Simulation summary

| Formula | System | Theory | Remark | Surface deformation energy [eV] | Adsorbate preparation energy [eV] | Adsorbate-surface interaction energy E_int at the adsorbed geometry [eV] | Ec^nl contribution to E_ads [eV] | Adsorption ΔZPE [eV] | ω_max of the adsorbate (harmonic) [cm⁻¹] |
|---|---|---|---|---|---|---|---|---|---|
| WCl5 on clean GaN(10-10) | adsorbed without dissociation, 1.01/nm² | r²SCAN+rVV10 | at best metastable, as a reacted form is lower in r2SCAN+rVV10 | 2.25 | 5.31 | -11.97 | -0.77 | 0.04 | 355 |
| MeOH adsorbed on fluorinated α-Al2O3(1-102), with 8.2 terminal F and 8.2 bridging F per nm² | coverage 0.82 per nm², intact | r²SCAN+rVV10 | the surface is metastable, as it has a lower form; a bond of the surface opens | 1.01 | 0.10 | -3.32 | -0.15 | 0.10 | 3200 |